Calculated properties

When a hydrogen–nitrogen defect pair (Hᵢ–N_P) in zinc-blende indium phosphide (F4̄3m) (charge state 0, C_3v symmetry) is calculated with PBEsol at r²SCAN's lattice, the bond length H-N (at the defect, 64-site cell, one k-point) is 1.049 Å.
When a hydrogen–nitrogen defect pair (Hᵢ–N_As) in ZB gallium arsenide (charge state 0, C_3v symmetry) is calculated with HSE06 at r²SCAN's lattice, the bond length H-N (at the defect, 64-site cell, one k-point) is 1.039 Å.